Computed values

We ran N12 on a (0001)-oriented Y2Pt6P surface (space group R-3m) (22.7-Å-thick slab) (remark: doubtful: it includes the strain energy of another functional's geometry) and found that its specific surface energy is 1.01 J m⁻².